Computed values

| Formula | Space group | System | Theory | Remark | Result |
|---|---|---|---|---|---|
| gaseous CoO(OH)2 | - | name: dihydroxooxocobalt | binary-encounter-Bethe (BEB) theory on Hartree-Fock orbitals with an ωB97M-V threshold | not checked against measurements; its ionization threshold is unsure; Hartree-Fock's electronic state may differ from DFT's | electron-impact ionization rate coefficient (Maxwellian electrons, kT = 2 eV) 4.7e-17 m³/s; electron-impact ionization rate coefficient (Maxwellian electrons, kT = 3 eV) 5.7e-16 m³/s; electron-impact ionization rate coefficient (Maxwellian electrons, kT = 5 eV) 5.1e-15 m³/s; electron-impact ionization rate coefficient (Maxwellian electrons, kT = 10 eV) 3.5e-14 m³/s |
| reconstructed clean β-Ga2O3(010) surface after adsorption of 7.3 HCl molecules per nm² | - | in-plane supercell area: 1.37 nm2 | r2SCAN+rVV10 | a rebuilt layer, which a real surface needn't reach | mean Bader charge (added Cl bonded to 1 Ga) -0.60 e; mean Cl-Ga bond length (added Cl bonded to 1 Ga) 2.175 Å |
| amorphous InZnO_x (In/Zn = 1/3) | - | Zn atom (bonded to 5 O; 3.21 Å from the defect) at an O vacancy holding two H (charge 0; as two H on metals; the missing O was bonded to 1 In and 3 Zn; nearest metals Zn at 1.9 Å, Zn at 2.1 Å, Zn at 2.2 Å, In at 2.3 Å and Zn at 3.0 Å) | HSE06 on r2SCAN geometries | such values missed their lab check; a learned potential made the glass | quadrupole coupling C_Q of ⁶⁷Zn 21.1 MHz |
| gaseous SnCl3(SMe)⁻ | - | doublet, anion of: trichloro(methanethiolato)tin | ωB97X-D3(BJ) | - | Hirshfeld charge on the Sn atom 0.32 e; least positive Hirshfeld charge on one Cl atom -0.38 e; most positive Hirshfeld charge on one Cl atom -0.31 e; Hirshfeld charge on the methanethiolato ligand -0.26 e; Hirshfeld spin population on the Sn atom 0.44; lowest Hirshfeld spin population on one Cl atom 0.08 |
| non-crystalline HfO2 with 6.7 surface OH groups per square nanometer | - | reaction Hf(NMe2)4 → HfC8H24N4(H)* (in which the surface's O-H bond parts, with what it took from the surface in brackets; Hf(NMe2)4 = tetrakis(dimethylamido)hafnium) at a full inhibitor layer of trichloro(propyl)silane (bound by Si(nPr)Cl3 + H* → SiC3H7Cl2* + HCl; 2.5 per nm²), 1.19 nm² periodic slab model | HSE06-D3(BJ)//r2SCAN+rVV10 | not checked against measurements; one patch of a glass that a learned potential made | transition-state energy (relative to the separated reactants) -0.33 eV; activation barrier (from the adsorbed state) 0.61 eV; shift of the transition-state energy by the inhibitor (inhibited less uninhibited surface, each at its best site) 2.15 eV; reaction energy (from the separated reactants to the adsorbed products) -0.59 eV |
| wurtzite Al0.67Sc0.33N alloyed with Zn and Ti at 4.17% and 4.17% of the cation sites, respectively | - | cell relaxed to zero stress, single Al28Sc16Ti2Zn2N48 SQS, all units switched together via the layered hexagonal phase | LDA | the same calculation in r2SCAN+rVV10 missed its lab check; probably an upper bound; real films switch at far lower fields | intrinsic coercive field from the path's steepest slope (forward) 5.4 MV/cm; intrinsic coercive field from the path's steepest slope (backward) 4.4 MV/cm |
| CH3C(CH2)OH(ads) → CH3C(CH)OH(ads) + H(ads) on the Ir(211) surface | - | - | RPBE//rev-vdW-DF2 | - | activation barrier from the adsorbed reactant 0.19 eV; energy of the transition state relative to the gas-phase reactant -0.82 eV |
| a-In–Ga–Zn–O with cation ratio In:Ga:Zn = 3:1:1 | - | O atom (bonded to 1 In, 1 Ga and 2 Zn; 3.25 Å from the defect) at interstitial H (charge +1; as a hydroxyl; nearest metals In at 2.6 Å, Zn at 2.7 Å, In at 2.7 Å, Ga at 2.7 Å and In at 2.8 Å) | LAK on r2SCAN geometries | such values missed their lab check; a learned potential made the glass | quadrupole coupling C_Q of ¹⁷O -3.34 MHz |
| GaAs (gallium monoarsenide) | F-43m | 1/2[1-10](110) slip | HSE06 on r2SCAN geometries | not checked against measurements | unstable stacking fault energy (also relaxed sideways) 1307 mJ/m² |
| gaseous MoCl3I | - | - | ωB97M-V//ωB97X-D3(BJ) | - | ground-state spin multiplicity 3 |
| Al(111) + 7.3 Cl/nm² (adsorbed on the bare surface) | - | in-plane supercell area: 0.83 nm2 | RPBE//r2SCAN+rVV10 | a rebuilt layer, which a real surface needn't reach; r2SCAN+rVV10 missed its lab check on level shifts | work function 5.15 eV; change in work function from the unmodified surface 1.13 eV |
| CoSi2 (cobalt disilicide) | Fm-3m | C1 (fluorite) structure, balanced biaxial tensile strain in (110), out-of-plane lattice spacing relaxed | PBEsol | past the first instability in r2SCAN | mean in-plane true stress (at 14% biaxial strain) 15.6 GPa |